- gaseous Cu(acac)(SMe2), name: (acetylacetonato)(dimethyl sulfide)copper: G0W0@ωB97X-D3(BJ)//ωB97X-D3(BJ) (remark: not checked against measurements) binding energy of occupied level 1, counted from the highest, with levels of like energy grouped 7.3 eV, binding energy of occupied level 2, counted from the highest, with levels of like energy grouped 7.8 eV, binding energy of occupied level 3, counted from the highest, with levels of like energy grouped 8.0 eV, binding energy of occupied level 4, counted from the highest, with levels of like energy grouped 8.6 eV, binding energy of occupied level 5, counted from the highest, with levels of like energy grouped 8.7 eV, binding energy of occupied level 6, counted from the highest, with levels of like energy grouped 9.8 eV
- corundum (Al2O3), calcium dopant on an aluminum site, charge 0, spin 1/2, about C1 symmetry, nucleus: Al with 6 O at 1.85 to 1.97 Å, 2.85 Å from the atom with the most spin: HSE06 ²⁷Al nuclear quadrupole coupling constant (NQCC) 1.14 MHz, quadrupolar asymmetry parameter ηQ 0.73, spin-up minus spin-down electron count in the atom's Voronoi cell -0.004 electrons, local s-channel spin population (PAW-sphere projection) -0.001 electrons, l = 1 component of the spin population in the atom's PAW sphere -0.002 electrons, Nd↑ − Nd↓ in the atom's PAW sphere -0.001 electrons